formula & symmetry & method & result \\
\hline
Al$_2$BaSi$_3$O$_4$N$_4$ & Cmc2$_1$ & DFT-r2SCAN & Si–O nearest-neighbor distance 1.63 Å; Si–N nearest-neighbor distance 1.70 Å; Al–O nearest-neighbor distance 1.71 Å; Ba–O nearest-neighbor distance 2.85 Å \\
CuRh(SO4)2 & C2/m & DFT-r2SCAN & S–O nearest-neighbor distance 1.45 Å; Cu–O nearest-neighbor distance 1.96 Å; Rh–O nearest-neighbor distance 2.04 Å \\